In₂CoF₄ (No. 139) by DFT (r2SCAN) -> volume 16.5 Å³/atom